When a neutral Pt-on-Hf antisite in HfPtPd2 (space group Cmcm) (cell size N_atoms = 32) is calculated with MGGAC, the density of states within about 0.4 eV of the Fermi level is 0.367 states/eV per atom. When ScRh6Ga5 (space group C2/m) is calculated with TM, the density of states within about 0.4 eV of the Fermi level is 0.373 states/eV per atom. When a neutral Ni-on-Ga antisite (12-fold site) in UNiGa5 (space group P4/mmm) (cell size N_atoms = 28) is calculated with PBEsol (remark: not the ground state), the density of states within about 0.4 eV of the Fermi level is 1.007 states/eV per atom, the spin polarisation near the Fermi level is 34.64 % and the largest spin moment on one atom is 0.899 μB. When Ge2Te3 (space group P-31m) is calculated with LDA, the density of states within about 0.4 eV of the Fermi level is 0.399 states/eV per atom.